Q: What does r²SCAN+rVV10 give for CaLa2YBi4 (P2/m)?
A: The wavelength (dip in reflectance) is 520 nm and the reflectance (dip in reflectance) is 29 %.

Q: What does DFT-r2SCAN give for tetragonal Co<sub>2</sub>Fe (P4/mmm)?
A: The wavelength (dip in reflectance) is 510 nm and the reflectance (dip in reflectance) is 48 %.